Calculated properties

| Compound | Space group | System | Theory | Remark | Result |
|---|---|---|---|---|---|
| C<sub>4</sub>H<sub>7</sub>BrClNS<sub>2</sub> | Cc | - | GLLB-SC | - | calculated minimum direct band gap 4.229 eV |
| CoNiS<sub>3</sub> | R-3 | - | GGA-PBEsol | - | cell volume per atom 13.9 Å³/atom |
| Hf<sub>5</sub>S<sub>2</sub>Se<sub>6</sub>Te<sub>2</sub> | P3m1 | biaxial ε<sub>∥</sub> = +1.2%, (0001) plane | r2SCAN+D3(BJ) | - | cell volume per atom 26.0 Å³/atom |
| RbPbIBr2 | Cmc21 | - | revTPSS | doubtful: it includes the strain energy of another functional's geometry | ΔE<sub>f</sub> -1.29 eV per atom |
| B<sub>2</sub>S<sub>2</sub>O<sub>9</sub> | C2 | biaxial ε<sub>∥</sub> = +0.5%, (001) plane | SevenNet-0+D3(BJ) (machine-learned potential) | - | cell volume per atom 11.0 Å³/atom |
| Mg<sub>2</sub>GaO<sub>4</sub> | I4/mmm | - | r²SCAN | - | ΔE<sub>f</sub> -1.94 eV per atom |
| SnW<sub>2</sub>Se<sub>8</sub> | P-3m1 | - | r2SCAN+D3(BJ) | - | cell volume per atom 29.4 Å³/atom |
| Ca<sub>2</sub>CdPBi | Cmc2<sub>1</sub> | - | GGA-PBEsol | - | ΔE<sub>f</sub> -0.79 eV per atom |
| CrV<sub>2</sub>CN<sub>2</sub> | Fmmm | - | DFT-LDA | - | density of states within about 0.4 eV of the Fermi energy 0.778 states/eV per atom; largest atomic spin magnetic moment 1.139 μ_B |
| Zr<sub>4</sub>N<sub>4</sub>BrClI<sub>2</sub> | Ama2 | - | r2SCAN+D3(BJ) | - | cell volume per atom 22.8 Å³/atom |
| ZrTiPt<sub>2</sub>Si<sub>2</sub> | P-4m2 | - | N12 | - | direction-averaged hole mass m<sub>h</sub> (harmonic mean) 0.636 m0; Hill shear modulus 70.20 GPa; VRH Young's modulus 185.7 GPa; c<sub>11</sub> 281.7 GPa; c<sub>12</sub> 101.3 GPa |
| Lu3PdNi2 | P4/mmm | +2% biaxial strain in the (100) plane | r²SCAN | - | calculated electronic band gap 0.00 eV |